Simulation summary

Q: What does r²SCAN give for a neutral Si-on-Hg antisite in Tl2HgSiSe4 in I-42m (32-atom cell)?
A: The avg. 1NN radial relaxation around the defect (+ outward, − inward) is -0.429 Å and the largest atomic shift in the host crystal is 0.671 Å.

Task: estimate the PBEsol+DMFT result for a film, in (0001) orientation, of Fe2Co3 (about 8 Å thick ({111} on the underlying cubic axes), with Mn for the outermost Co).
Answer: largest long-lived d-shell local moment in the paramagnetic state 3.878 Bohr magnetons and max. instantaneous d moment 3.971 Bohr magnetons

Task: estimate the optPBE-vdW result for Cu4Al7NiO16 in Cmm2 (close pair) (remark: doubtful: it includes the strain energy of another functional's geometry).
Answer: energy change ΔE on forming the pair from isolated defects -0.115 eV

Task: estimate the PBEsol+U result for substitutional phosphorus on the oxygen site (P_{O}) (site 4 of 4) in TiVO4 in P2_1/m (1 in 16).
Answer: calculated energy separation between the highest filled and lowest empty states 0.948 eV

Task: estimate the HSE12 result for the (101) surface of Pb2SeTe in P4/nmm (8.4 Å film).
Answer: electron affinity χ 3.61 eV

Q: What does MACE-MPA-0 (machine-learned potential) give for Zn2AlInN2O2 in Pc?
A: The polycrystalline transverse sound velocity is 3.198 km s⁻¹ and the Θ_D (elastic) is 455.7 K.

Task: estimate the r²SCAN result for substitutional indium on the zinc site (In_{Zn}) in ZnSiO3 in R3m (1 in 7) (remark: doubtful).
Answer: ΔE_sub 1.50 eV

Q: What does HSE give for a neutral oxygen vacancy defect (v_{O}) (next to 1 Al and 1 Mo) in Sr3Al2MoO9 in P-3m1 (45-atom cell)?
A: The calculated max. energy gap near E_F is 1.343 eV, the calculated energy separation between the highest filled and lowest empty states is 0.405 eV, the total magnetic moment per cell is 2 Bohr magnetons and the largest local magnetic moment (spin contribution) is 0.517 Bohr magnetons.

Task: estimate the r²SCAN result for K3NaCu2P2 in Pm.
Answer: lattice parameter along the a axis 5.958 Å, unit cell dimension b 5.511 Å and lattice parameter c 6.195 Å

Q: What does HSE give for the (010) facet of BaGa2Ge2 in Cmcm (10.7 Å film)?
A: The E_vac − E_F is 3.48 eV.

Q: What does GAM give for the (100) facet of CePtSi in I4_1md (6.1 Å film)?
A: The E_vac − E_F is 3.47 eV.

Task: estimate the r²SCAN result for CaCu6Si2 in P4/mmm.
Answer: lattice parameter along the a axis 4.063 Å and lattice parameter c 7.664 Å

Q: What does PET-OMat-S (machine-learned potential) give for substitutional lithium on the platinum site (Li_{Pt}) in Cu3Au-type PtCu3 (1 in 8)?
A: The ΔE_sub is 0.25 eV.

Task: estimate the HSEsol result for substitutional lutetium on the cadmium site (Lu_{Cd}) in rocksalt CdO (25% Lu).
Answer: DOS near E_F (about ±0.4 eV) 0.084 states/eV per atom

Q: What does r²SCAN give for AuCu3In in Imma?
A: The DOS near E_F (about ±0.2 eV) is 0.279 states/eV per atom.

Q: What does BEEF-vdW give for a neutral manganese-on-chlorine antisite defect (Mn_{Cl}) in HMnOCl in Cmc2_1 (32-atom cell)?
A: The total magnetic moment per cell is 4 Bohr magnetons and the largest local magnetic moment (spin contribution) is 4.489 Bohr magnetons.

Q: What does HSE give for GeTe2 in P4_12_12?
A: The calculated VBM–CBM gap is 1.09 eV.
Experiment gives GeTe2 (phase not stated) an optical gap of 0.84 eV (film, annealed at 80 °C, partly crystallised, Tauc plot).

Task: estimate the GGA-PBEsol result for the (110) facet of HfNb2Mo in P4/mmm (4.6 Å film).
Answer: E_vac − E_F 4.39 eV

Task: estimate the GGA-PBEsol result for the (101) facet of Ru2Co3Al5 in P4/mmm (11.3 Å film).
Answer: surface energy 2.98 J m⁻²

Q: What does optB88-vdW give for the (010) facet of Ti5WGe2Si2 in Cmmm (6.5 Å film)?
A: The calculated VBM–CBM gap is 0.00 eV.

Q: What does r²SCAN give for the (010) facet of BaSr5O6 in C2/m (5.5 Å film)?
A: The surface energy is 1.55 J m⁻².

Task: estimate the r2SCAN-L result for Cd4GaP7 in P1 (far pair).
Answer: calculated energy separation between the highest filled and lowest empty states 0.155 eV

Q: What does rev-vdW-DF2 give for substitutional lanthanum on the zirconium site (La_{Zr}) in ZrGe2O6 in C2/c (1 in 4)?
A: The total magnetic moment per cell is 1 Bohr magnetons and the largest local magnetic moment (spin contribution) is 0.204 Bohr magnetons.

Q: What does r²SCAN give for the (101) facet of IrAuSn4 in P4/mmm (3.8 Å film)?
A: The E_vac − E_F is 4.31 eV.